Calculated properties

| crystal | system | method | remark | transition level below conduction band (0/-1) [eV] | transition level above valence band (0/-1) [eV] |
|---|---|---|---|---|---|
| nitrogen substituting for oxygen in amorphous InGaZnO₄ with a low density of 5.24 g/cm³ | O site originally coordinated by Ga (1.82 Å), Zn (1.90 Å) and In (2.11 Å) | DD-PBE0 | a learned potential made the glass; not checked against measurements, and a related check on crystals missed; a single hole may be bound too weakly; one site in one model; includes a lasting rearrangement of the glass | 1.35 | 2.56 |